With MACE-MPA-0+D3(BJ) (machine-learned potential), we obtain for a two-dimensional crystal of BiSbSeTe2 (two monolayers in the same orientation, tellurium above selenium) a bilayer binding energy of 0.450 J/m². Calculations on a sheet of PbCl2 (two layers, parallel, Cl over Cl) with r²SCAN yield a valence band maximum below the vacuum level of 7.68 eV.